Simulation summary

ZrCuSi2 [P4/nmm], r2SCAN structure
functional: HSE06 + Boltzmann transport with a constant mean free path
remark: the same calculation in r2SCAN missed its lab check
apparent charge-carrier density from the modulus of the mean Hall constant at 295 K: 1.23 ×10²² cm⁻³
μH/λ at 295 K (mean free path λ in nm): 3.30 cm² V⁻¹ s⁻¹

B3Re7 [No. 186], r2SCAN-relaxed structure
functional: r2SCAN + Boltzmann transport with a constant mean free path
remark: this method missed its lab check; the bands' parts of the mean Hall coefficient nearly cancel, so unequal scattering could change even its sign
apparent charge-carrier density from the modulus of the mean Hall constant at 295 K: 10.3 ×10²² cm⁻³
μH/λ at 295 K (mean free path λ in nm): 0.382 cm² V⁻¹ s⁻¹

PRhTa [No. 62], r2SCAN-relaxed structure, b < a < c
functional: PBEsol + Boltzmann transport with a constant mean free path
remark: the same calculation in r2SCAN missed its lab check
apparent charge-carrier density from the modulus of the mean Hall constant at 295 K: 2.01 ×10²² cm⁻³
μH/λ at 295 K (mean free path λ in nm): 2.01 cm² V⁻¹ s⁻¹

HfI3 [P63/mcm], r2SCAN structure
functional: HSE06 + Boltzmann transport with a constant mean free path
remark: the same calculation in r2SCAN missed its lab check; without dispersion, so weakly bound layers or chains may lie too far apart; this method found a gap on its coarse mesh, which may be false; so anisotropic that a polycrystal's value can lie far from the mean; numerically unsure, as it hardly conducts in one direction
apparent charge-carrier density from the modulus of the mean Hall constant at 295 K: 0.00570 ×10²² cm⁻³

Al2Ca3Ge2 [No. 71], r2SCAN-relaxed structure, a < b < c
functional: LAK + Boltzmann transport with a constant mean free path
remark: the same calculation in r2SCAN missed its lab check; so anisotropic that a polycrystal's value can lie far from the mean
apparent charge-carrier density from the modulus of the mean Hall constant at 295 K: 2.64 ×10²² cm⁻³
μH/λ at 295 K (mean free path λ in nm): 0.620 cm² V⁻¹ s⁻¹

LaIr3Ge2 [P6/mmm], r2SCAN structure
functional: r2SCAN + Boltzmann transport with a constant mean free path
remark: this method missed its lab check; so anisotropic that a polycrystal's value can lie far from the mean
apparent charge-carrier density from the modulus of the mean Hall constant at 295 K: 2.78 ×10²² cm⁻³
μH/λ at 295 K (mean free path λ in nm): 1.33 cm² V⁻¹ s⁻¹

B2Nb2Os [No. 128], r2SCAN-relaxed structure
functional: LAK + Boltzmann transport with a constant mean free path
remark: the same calculation in r2SCAN missed its lab check
apparent charge-carrier density from the modulus of the mean Hall constant at 295 K: 5.25 ×10²² cm⁻³
μH/λ at 295 K (mean free path λ in nm): 0.650 cm² V⁻¹ s⁻¹

BC2Sc2 [No. 139], r2SCAN-relaxed structure
functional: r2SCAN + Boltzmann transport with a constant mean free path
remark: this method missed its lab check; the bands' parts of the mean Hall coefficient nearly cancel, so unequal scattering could change even its sign
apparent charge-carrier density from the modulus of the mean Hall constant at 295 K: 25.2 ×10²² cm⁻³
μH/λ at 295 K (mean free path λ in nm): 0.159 cm² V⁻¹ s⁻¹

body-centered cubic elemental lithium, r2SCAN-relaxed structure
functional: r2SCAN + Boltzmann transport with a constant mean free path
remark: this method missed its lab check
apparent charge-carrier density from the modulus of the mean Hall constant at 295 K: 4.76 ×10²² cm⁻³
μH/λ at 295 K (mean free path λ in nm): 1.36 cm² V⁻¹ s⁻¹

LiPtGa2 [Fm-3m], r2SCAN structure
functional: r2SCAN + Boltzmann transport with a constant mean free path
remark: this method missed its lab check
apparent charge-carrier density from the modulus of the mean Hall constant at 295 K: 2.81 ×10²² cm⁻³
μH/λ at 295 K (mean free path λ in nm): 2.02 cm² V⁻¹ s⁻¹

TlTe [I4/mcm], r2SCAN structure
functional: LAK + Boltzmann transport with a constant mean free path
remark: the same calculation in r2SCAN missed its lab check; without dispersion, so weakly bound layers or chains may lie too far apart; so anisotropic that a polycrystal's value can lie far from the mean
apparent charge-carrier density from the modulus of the mean Hall constant at 295 K: 0.227 ×10²² cm⁻³
μH/λ at 295 K (mean free path λ in nm): 4.87 cm² V⁻¹ s⁻¹

AlGeNa [No. 129], r2SCAN-relaxed structure
functional: PBEsol + Boltzmann transport with a constant mean free path
remark: the same calculation in r2SCAN missed its lab check; so anisotropic that a polycrystal's value can lie far from the mean
apparent charge-carrier density from the modulus of the mean Hall constant at 295 K: 0.0855 ×10²² cm⁻³
μH/λ at 295 K (mean free path λ in nm): 11.9 cm² V⁻¹ s⁻¹